Crystal & Symmetry & Case & Functional & Computed band gap [eV] \\
\hline
stibioclaudetite (SbAsO$_3$) & - & - & rSCAN & 3.60 \\
SbNbN2Cl2 & R3m & sheet, 2 layers & SCAN & 0.00 \\